First-principles data

Within HSE06 on r2SCAN geometries, a Zn atom (bonded to 4 O at 1.95 to 2.03 Å) in amorphous InGaZnO4 of low density (4.75 g/cm³) (defect-free, quenched sample 3) (remark: such values missed their lab check; a learned potential made the glass) is found to have an electric quadrupole interaction constant C_Q(⁶⁷Zn) of 10.0 MHz.
A Zn atom (bonded to 4 O at 1.85 to 2.06 Å) in a-In–Ga–Zn–O with cation ratio In:Ga:Zn = 1:1:2 (defect-free, melt-quenched sample 2) was studied in r2SCAN (remark: such values missed their lab check; a learned potential made the glass; the sign means little, as η is near 1), where its electric quadrupole interaction constant C_Q(⁶⁷Zn) equals -23.7 MHz and its quadrupole asymmetry parameter η equals 0.92.
Within HSE06 on r2SCAN geometries, a Zn atom (neighbours O at 1.85, 1.90 and 1.93 Å; nearest metal Ga at 3.18 Å; 2.32 Å from the defect) at an O vacancy (charge +2; the missing O was bonded to 1 In and 2 Zn; nearest metals In at 2.1 Å, Zn at 2.3 Å, Zn at 3.0 Å, Ga at 3.3 Å and Zn at 3.4 Å) in a-In–Ga–Zn–O with cation ratio In:Ga:Zn = 1:3:6 (remark: such values missed their lab check; a learned potential made the glass) is found to have an electric quadrupole interaction constant C_Q(⁶⁷Zn) of 56.6 MHz and a quadrupole asymmetry parameter η of 0.19.
Within r2SCAN with semicore states, a Zn atom (bonded to 4 O at 1.94 to 2.05 Å) in indium zinc oxide (amorphous, 1 In per 3 Zn) (defect-free, melt-quenched sample 4) (remark: such values missed their lab check; a learned potential made the glass) is found to have an electric quadrupole interaction constant C_Q(⁶⁷Zn) of 22.3 MHz.
Within HSE06 on r2SCAN geometries, a Zn atom (bonded to 4 O; 3.92 Å from the defect) at an O vacancy holding one H (charge +1; as H on metal; the missing O was bonded to 1 Ga and 2 Zn; nearest metals Ga at 1.9 Å, Zn at 2.0 Å, Zn at 2.6 Å, Zn at 2.8 Å and Zn at 2.9 Å) in amorphous Ga-Zn oxide (Ga:Zn = 1:5) (remark: such values missed their lab check; a learned potential made the glass; includes a lasting rearrangement of the glass) is found to have an electric quadrupole interaction constant C_Q(⁶⁷Zn) of -10.1 MHz.
A Zn atom (bonded to 4 O; 3.97 Å from the defect) at interstitial H (charge -1; as H on metal; nearest metals Zn at 1.7 Å, Zn at 1.7 Å, Zn at 2.8 Å, Ga at 2.8 Å and Zn at 3.1 Å) in gallium zinc oxide (amorphous, 1 Ga per 2 Zn) was studied in HSE06 on r2SCAN geometries (remark: such values missed their lab check; a learned potential made the glass; usually not the lowest form at this charge), where its electric quadrupole interaction constant C_Q(⁶⁷Zn) equals -23.4 MHz.
Within LAK on r2SCAN geometries, a Zn atom (bonded to 4 O; 3.23 Å from the defect) at interstitial H (charge +1; as a hydroxyl; nearest metals Ga at 2.5 Å, Zn at 2.5 Å, Zn at 2.6 Å, Zn at 2.7 Å and In at 2.8 Å) in a-In–Ga–Zn–O with cation ratio In:Ga:Zn = 1:1:4 (remark: such values missed their lab check; a learned potential made the glass) is found to have an electric quadrupole interaction constant C_Q(⁶⁷Zn) of -21.1 MHz.
A Zn atom (bonded to 5 O; 2.51 Å from the defect) at interstitial H (charge +1; as a hydroxyl; nearest metals Zn at 2.4 Å, Zn at 2.5 Å, Zn at 2.6 Å, Zn at 2.6 Å and Zn at 2.7 Å) in amorphous In-Zn oxide (In:Zn = 1:5) was studied in r2SCAN (remark: such values missed their lab check; a learned potential made the glass; includes a lasting rearrangement of the glass), where its electric quadrupole interaction constant C_Q(⁶⁷Zn) equals 18.2 MHz and its quadrupole asymmetry parameter η equals 0.33.
Within r2SCAN, a Zn atom (bonded to 4 O; 2.38 Å from the defect) at interstitial H (charge -1; as a hydroxyl; nearest metals Zn at 2.4 Å, Ga at 2.5 Å, Ga at 2.6 Å, In at 2.8 Å and Ga at 2.8 Å) in a-In–Ga–Zn–O with cation ratio In:Ga:Zn = 2:1:2 (remark: such values missed their lab check; a learned potential made the glass; the structure isn't a minimum in HSE06; it may ionize in a larger cell; metals trap two of the electrons, and in HSE06 such forms are almost never as stable as charge +1; includes a lasting rearrangement of the glass) is found to have an electric quadrupole interaction constant C_Q(⁶⁷Zn) of 27.6 MHz and a quadrupole asymmetry parameter η of 0.84.
A Zn atom (bonded to 4 O at 1.91 to 2.04 Å) in a-In–Ga–Zn–O with cation ratio In:Ga:Zn = 1:4:1 (defect-free, melt-quenched sample 2) was studied in r2SCAN (remark: such values missed their lab check; a learned potential made the glass), where its electric quadrupole interaction constant C_Q(⁶⁷Zn) equals 25.2 MHz and its quadrupole asymmetry parameter η equals 0.87.
Within LAK on r2SCAN geometries, a Zn atom (bonded to 4 O; 3.69 Å from the defect) at interstitial H (charge +1; as a hydroxyl; nearest metals Zn at 2.6 Å, Ga at 2.7 Å, Zn at 2.8 Å, Zn at 2.8 Å and In at 2.9 Å) in a-In–Ga–Zn–O with cation ratio In:Ga:Zn = 5:1:6 (remark: such values missed their lab check; a learned potential made the glass) is found to have an electric quadrupole interaction constant C_Q(⁶⁷Zn) of 35.2 MHz.
Within LAK on r2SCAN geometries, a Zn atom (bonded to 4 O; 3.26 Å from the defect) at interstitial H (charge +1; as a hydroxyl; nearest metals Ga at 2.3 Å, Zn at 2.4 Å, Ga at 2.8 Å, In at 3.1 Å and Zn at 3.2 Å) in a-In–Ga–Zn–O with cation ratio In:Ga:Zn = 4:2:3 (remark: such values missed their lab check; a learned potential made the glass) is found to have an electric quadrupole interaction constant C_Q(⁶⁷Zn) of 51.7 MHz.